Calculated properties

At the WC level, Ti5Ir3 (space group P4/mmm) shows an electronic density of states near the Fermi level (within about 0.2 eV) of 0.673 states/eV per atom.
At the r²SCAN level, HfSc2B6 (space group P6/mmm, #191) shows an electronic density of states near the Fermi level (within about 0.2 eV) of 0.211 states/eV per atom.
At the LDA level, SnSe (space group P3m1) (+2.4% biaxial strain in the (0001) plane, other dimensions held) (remark: doubtful: it relaxed to a cell whose proportions differ from the given one's by over 8%) shows an electronic density of states near the Fermi level (within about 0.2 eV) of 0.096 states/eV per atom, an E_strain of 6.622 meV per atom and a half-trace of the in-plane stress tensor (compression negative) of 1.512 GPa.
According to LDA, CuSnS3 (space group R-3, #148) has an electronic density of states near the Fermi level (within about 0.2 eV) of 0.691 states/eV per atom.
At the vdW-DF-cx level, InBPSb (space group Pmm2) shows an electronic density of states near the Fermi level (within about 0.2 eV) of 0.221 states/eV per atom.
At the HSE06 level, Li2Al (space group Cmcm, #63) shows an electronic density of states near the Fermi level (within about 0.2 eV) of 0.213 states/eV per atom.
At the r²SCAN level, ZrTiPt (space group Imma, #74) shows an electronic density of states near the Fermi level (within about 0.2 eV) of 0.848 states/eV per atom, a direction-averaged Drude plasma frequency of 3.265 eV and a mean ρ_0 × λ over crystal directions of 14.54 10⁻¹⁶ Ω m².
According to PBEsol, Ba2N2Br (space group C2/c, #15) has an electronic density of states near the Fermi level (within about 0.2 eV) of 0.448 states/eV per atom.
At the HSE06 level, TiNbSi2 (space group C2/m, #12) shows an electronic density of states near the Fermi level (within about 0.2 eV) of 0.394 states/eV per atom and an average band velocity magnitude at E_F of 5.924 10⁵ m/s.
At the MS-B86bl level, SrIr2In2 (space group I4/mmm, #139) shows an electronic density of states near the Fermi level (within about 0.2 eV) of 0.462 states/eV per atom.
At the BEEF-vdW level, MoNb2Ru3 (space group P4/mmm, #123) shows an electronic density of states near the Fermi level (within about 0.2 eV) of 1.308 states/eV per atom.
According to PBEsol, SrY3Zn2 (space group P4/mmm) has an electronic density of states near the Fermi level (within about 0.2 eV) of 1.338 states/eV per atom, a VRH shear modulus G of 24.45 GPa, a Young's modulus E in the Hill approximation of 60.79 GPa, a c11 of 72.18 GPa, a c12 of 24.96 GPa and a c13 of 25.82 GPa.
According to LDA, BaPdSn (space group P63/mmc) (on the lattice of BaCuSn) has an electronic density of states near the Fermi level (within about 0.2 eV) of 0.913 states/eV per atom.
According to HSE06, TiMoCN (space group R-3m) (on the lattice of TiNbCN) has an electronic density of states near the Fermi level (within about 0.2 eV) of 0.445 states/eV per atom.
At the r2SCAN+rVV10+SOC level, MgCd2Sn2Se5 (space group R3m, #160) shows an electronic density of states near the Fermi level (within about 0.2 eV) of 0.025 states/eV per atom.
According to LDA, TiSnS2Se2 (space group Pm, #6) has an electronic density of states near the Fermi level (within about 0.2 eV) of 0.270 states/eV per atom.